DFT results

compound & symmetry & case & theory & result \\
\hline
monoclinic MgCrSi2O6 & No. 15 & - & r2SCAN+U & V/N 10.9 A^3/atom \\
monoclinic Y6P2Te3Se & No. 12 & - & r2SCAN+rVV10 & CIE L* 56; color coordinate a* -1; b* (CIELAB color) 1; CIELAB chroma 2 \\
Ba2MnSi2O7 & C2/c & - & r2SCAN+U & Weiss temperature -14 K \\
tetragonal SrTiN2 & No. 129 & - & r2SCAN meta-GGA & average net Bader charge per Sr atom 1.48 e; average net Bader charge per Ti atom 1.96 e; average net Bader charge per N atom -1.72 e \\
hexagonal ScIrGa & No. 189 & - & r2SCAN meta-GGA & average QTAIM atomic volume of Sc 10.5 Å^3; average QTAIM atomic volume of Ir 25.4 Å^3; average QTAIM atomic volume of Ga 15.0 Å^3 \\
tetragonal Sc4ZrIn3 & No. 139 & - & r2SCAN meta-GGA & nearest-neighbour Sc–In distance 3.11 angstrom; nearest-neighbour Sc–Zr distance 3.17 angstrom \\
NiGaSb & F-43m & - & r2SCAN meta-GGA & 3d-projected electron count per Ni site in the occupied bands 8.9; occupied Ni 3d band center relative to the Fermi level -2.48 eV; 4s-projected electron count per Ga site in the occupied bands 1.3; occupied Ga 4s band center relative to the Fermi level -6.68 eV; 4p-projected electron count per Ga site in the occupied bands 2.1; 5s-projected electron count per Sb site in the occupied bands 1.5 \\
tetragonal Fr3Na2F5 & No. 139 & - & r2SCAN + SOC & spin-orbit-induced spin splitting in the valence band 0.00 meV; k-linear spin-splitting coefficient of the valence band 0.00 eV Å; conduction-band spin splitting Δ_c 0.00 meV; spin-splitting parameter α of the conduction band 0.00 eV Å \\
SrPd3In2 & P6/mmm & - & r2SCAN meta-GGA & interband imaginary permittivity ε″ at 3 eV 6.4; interband imaginary permittivity ε″ at 5 eV 4.5 \\
rhombohedral Na3Ho3HfS8 & No. 166 & - & r2SCAN meta-GGA & average QTAIM atomic volume of Na 9.3 Å^3; average QTAIM atomic volume of Ho 15.1 Å^3; average QTAIM atomic volume of Hf 12.3 Å^3; average QTAIM atomic volume of S 32.7 Å^3 \\
K4CeY3S8 & R-3m & - & r2SCAN+rVV10 & conduction-band density-of-states effective mass 0.89 m₀; conduction band effective density of states N_c at 300 K 2.1e+19 per cm³; energy separation to the next conduction band of the same spin 0.00 eV; opposite-spin CB edge relative to the overall CB minimum 0.04 eV; density of states effective mass of holes 17 m₀; hole effective density of states (Nv) at 300 K 1.8e+21 per cm³ \\
Sn5S2I6 & C2/m & 119Sn Mössbauer spectrum & r2SCAN+rVV10 & average Mössbauer isomer shift (IS) referenced to CaSnO3 or SnO2 3.75 mm/s \\